First-principles data

crystal & case & theory & remark & quadrupole coupling C_Q of ⁷¹Ga [MHz] & field-gradient asymmetry η \\
\hline
amorphous InGaZnO4 of low density (5.53 g/cm³) & Ga atom (neighbours O at 1.80, 1.81, 1.83 and 1.93 Å; nearest metal Ga at 2.85 Å; 1.8 Å from the defect) at an O vacancy (charge +2; the missing O was bonded to 2 Ga and 1 Zn; nearest metals Ga at 1.8 Å, Zn at 2.0 Å, Ga at 2.1 Å, Ga at 3.3 Å and Ga at 3.7 Å) & LAK on r2SCAN geometries & such values missed their lab check; a learned potential made the glass & 23.2 & 0.56 \\